Calculations on adsorbed atomic S on the (110) surface of Mo (Im-3m) (unreconstructed, with the step along [1-11], on the vicinal (5 4 -1) surface with terraces 11.5 Å wide, one S per 8.1 Å of step, with S in the terrace's middle, bonded to 3 Mo of the terrace) with DFT (PBEsol) yield a height above the unrelaxed terrace of 1.62 Å and a shortest S-Mo distance of 2.36 Å.
Calculations on a lanthanum-for-titanium substitution (La_Ti) in rhombohedral barium titanate with HSE06 hybrid DFT (remark: less sure for a partly filled d or f shell; the host's gap is unsure; not checked against measurements) yield a transition level above valence band (+1/-1) of 0.94 eV and a transition level below conduction band (+1/-1) of 3.22 eV.
With binary-encounter-Bethe (BEB) theory on G0W0 levels//ωB97X-D3(BJ), we obtain for gaseous Hf(NH3) (name: amminehafnium) (remark: not checked against measurements) an electron-impact ionization rate coefficient (Maxwellian electrons, kT = 2 eV) of 7.5e-15 m³/s, an electron-impact ionization rate coefficient (Maxwellian electrons, kT = 3 eV) of 2.4e-14 m³/s, an electron-impact ionization rate coefficient (Maxwellian electrons, kT = 5 eV) of 7e-14 m³/s and an electron-impact ionization rate coefficient (Maxwellian electrons, kT = 10 eV) of 1.8e-13 m³/s.
With r²SCAN+rVV10//rev-vdW-DF2, we obtain for OH on η2-CuAl(001), Al/Cu termination, axes chosen so that b < c < a (remark: the same calculation in rev-vdW-DF2 missed its lab check) a formation energy (against H2O(g) and H2(g)) of -1.43 eV.
Calculations on a surface Ru atom (bonded to H and 9 Ru, and to Si of the adsorbate; 1.1 Å below the adsorbate-free surface's top heavy atom) beside reacted SiH2(NEt2)2 (split into C8H20N2Si (on O and Ru) and 2 × H (on Ru)) on (0001) face of ruthenium with 25% of its hcp hollows filled by oxygen in a 2×2 superstructure (adsorbate coverage of 0.57 per nm²) with r²SCAN ΔSCF on r²SCAN+rVV10 geometries (remark: its lab check passed, but had no case like this; other products may be lower) yield a core-level Ru 3d5/2 binding energy (from the Fermi level, calibrated to one measured line) of 279.90 eV, a core-level Ru 3d5/2 binding-energy shift (relative to the substrate's own line) of -0.09 eV, an initial-state part of the Ru 3d5/2 shift (relative to the substrate's own line) of -0.18 eV and a final-state (screening) part of the Ru 3d5/2 shift (relative to the substrate's own line) of 0.09 eV.
With r2SCAN meta-GGA, we obtain for cleavage through a sheet of Cu on Ni sites in the (110) plane of nickel monoaluminide (Pm-3m) (areal density of Cu 2.16 per nm² (1 every 4 planar primitive cells), neutral cell, cleaved between layers 2.02 Å apart with Ni and Al outermost on each face, Cu on the surface after separation and relaxation) a Bader charge of Cu of -1.11 e, a shortest Cu-Al distance of 2.509 Å and a height of Cu above the outermost host atom of -0.03 Å.
Calculations on one impact of a neutral 35 eV Ar atom on p(2×2)-reconstructed Si(100) (initially bare, buckled dimers) after an uptake of 13.5 F atoms nm⁻² (normal impact, in-plane distance from the aim point 0.72 Å for F (height 1.0 Å) and 1.81 Å for Si (depth 0.2 Å), sample at 0 K, depths referenced to the topmost host atom, negative outward) with r²SCAN molecular dynamics (remark: one trajectory, not a mean) yield a kinetic energy of the slab (at 32.2 fs) of 16.01 eV, a kinetic energy of the slab (at 42.5 fs) of 15.07 eV, a kinetic energy of the slab (at 77.8 fs) of 13.44 eV, a kinetic energy of the slab (at 129.4 fs) of 8.91 eV, a kinetic energy of the slab (at 198.4 fs) of 11.46 eV and a kinetic energy of the slab (at 258.4 fs) of 11.61 eV.
With optB88-vdW on rev-vdW-DF2 geometries, we obtain for an ordered monolayer of the thiol C7H8S (R-SH → RS* + H*, R = benzyl, H* on a surface anion) on adsorbate-free GaN(10-10) (remark: this kind of calculation missed its lab check) a packing density with the lowest energy per molecule (out of 2.43, 3.04 and 4.06) of 2.43 molecules/nm².
With rev-vdW-DF2, we obtain for the elementary step HCl* → Cl* + H* on the (110) surface of RhAl terminated by both Al and Rh, pre-covered with 7.9 P per nm² (periodic surface cell of 1.01 square nanometres) (remark: the layer has a lower arrangement that the search missed; the surface itself rearranges; the search may have missed a lower arrangement of the layer) a Cl-H distance in the transition state (breaking bond) of 1.45 Å, a magnitude of the transition state's imaginary frequency (rigid slab) of 32 cm-1, a net Bader charge on the adsorbate in the transition state of -0.23 e and a zero-point correction to the forward barrier of -0.04 eV.
With r2SCAN meta-GGA, we obtain for cleavage through a sheet of Mn on Rh sites in the (111) plane of rhodium (Fm-3m) (Mn coverage 4.0 atoms nm⁻² or 1 per 4 primitive 1×1 cells, no net cell charge, cleavage through a 2.19 Å interlayer gap, Mn on the relaxed free surface after separation) (remark: r2SCAN probably overstates the clean faces' magnetism) a Bader charge of Mn of 0.85 e, a shortest Mn-Rh distance of 2.69 Å, a height of Mn above the outermost host atom of 0.13 Å and a magnetic moment of Mn of 3.95 μB.
Calculations on Sr on Hf's site next to W on Hf's site in HfZrO4 (Pc) (polar orthorhombic phase, Hf and Zr in alternate (001) planes, charge +1, spin 1/2, about C1 symmetry, nucleus: Zr with 7 O at 2.03 to 2.29 Å, 4.02 Å from the atom with the most spin) with PBEsol on HSE06 geometries (remark: this charge is never the stable one) yield a quadrupole coupling eQVzz/h of ⁹¹Zr of 21.8 MHz and a net spin on the atom (in its Voronoi cell) of 0.010 electrons.
Calculations on an oxygen monovacancy next to a fluorine-for-oxygen substitution (V_O–F_O) in zircon (ZrSiO4) (charge +3, atom: O with 2 Si at 1.69 to 1.72 Å and 2 Zr at 2.38 to 2.53 Å, 1.7 Å from the defect) with PBEsol ΔSCF on r²SCAN geometries (remark: such values missed their lab check) yield a core-level O 1s binding-energy shift (relative to the perfect crystal) of 2.78 eV.
Calculations on a substitutional chlorine impurity (Cl_O) in an amorphous oxide of Ga and Zn in the atomic ratio 1:2 (Fermi level at the CB minimum, reservoirs ½Cl2 and ½O2) with HSE06 (relaxed in HSE06) (remark: a learned potential made the glass; not checked against measurements) yield a standard deviation over sites of the formation energy (charge +1) of 0.34 eV.
With r²SCAN+rVV10, we obtain for a loss peak (mostly the O-H stretch of weakly hydrogen-bonded OH bonded to two Hf) in the infrared difference spectrum (after less before, reacting groups only, field normal to the surface, 20 cm-1 line width) of the step O-H* + O-HfCl3* → (O)2HfCl2* + HCl (earlier: HfCl4 binds at O-H and loses Cl as HCl; one surface proton had also moved) on hydroxylated monoclinic HfO2(001), with 7.6 bridging OH per nm² (1.1 nm² cell) (remark: not checked against measurements; the product may have lower forms) an infrared intensity lost (per cell, as that of one line of the same height) of 39 km/mol.
Calculations on one Pt adatom at the A step of Cu(111), the step with a square microfacet with transition-state theory on RPBE with r²SCAN+rVV10's prefactor (remark: the same calculation in r2SCAN+rVV10 missed its lab check on barriers; the adatom is metastable, as it's lower once it enters or rearranges the surface) yield a rate per path of hopping along the step's foot (25 °C) of 28000 s⁻¹, a rate per path of hopping along the step's foot (100 °C) of 1.1e+06 s⁻¹, a rate per path of hopping along the step's foot (250 °C) of 7.6e+07 s⁻¹ and a rate per path of hopping along the step's foot (400 °C) of 7.8e+08 s⁻¹.
With r²SCAN on HSE06 geometries, we obtain for a magnesium monovacancy next to a titanium-for-magnesium substitution (V_Mg–Ti_Mg) in magnesium oxide (charge -2, spin 1, about C2v symmetry, nucleus: Ti with 6 O at 2.09 to 2.21 Å, part of the defect and with the most spin) (remark: not checked against measurements) a quadrupole coupling eQVzz/h of ⁴⁷Ti of -34.2 MHz.